Computed values

r2SCAN on HSE06 geometries predicts that a manganese–arsenic defect pair (Mn_Ga–As_N) in GaN (charge +2, spin 1, about C3v symmetry, nucleus: Ga with 4 N at 1.93 to 2.03 Å, 3.26 Å from the atom with the most spin, mean of 6 alike) (remark: the isotropic part lacks core polarization; in a test radical the isotropic part was over 25% off the all-electron value) has an isotropic hf interaction constant a of ⁶⁹Ga of 26.5 MHz and a ⁶⁹Ga anisotropic hyperfine parameter b (A∥ = a + 2b) of 1.15 MHz.
r2SCAN on HSE06 geometries gives Ir on Ga's site in β-Ga2O3 in C2/m (charge +2, spin 1, on the Ga site with 6 O at a mean 2.00 Å, about Cs symmetry, nucleus: Ga with 6 O at 1.90 to 2.21 Å, 3.17 Å from the atom with the most spin, mean of 2 alike) (remark: the isotropic part lacks core polarization; in a test radical the isotropic part was over 25% off the all-electron value) an isotropic hf interaction constant a of ⁶⁹Ga of 18.2 MHz and a ⁶⁹Ga anisotropic hyperfine parameter b (A∥ = a + 2b) of 1.54 MHz.
HSE06 gives Sn on Ga's site next to a vacancy of As in zinc-blende GaAs in F-43m (charge +1, spin 1/2, about Cs symmetry, nucleus: Ga with 3 As at 2.48 to 2.50 Å, with the most spin) (remark: this charge is never the stable one; the isotropic part lacks core polarization) an isotropic hf interaction constant a of ⁶⁹Ga of 2019 MHz and a ⁶⁹Ga anisotropic hyperfine parameter b (A∥ = a + 2b) of 66.1 MHz.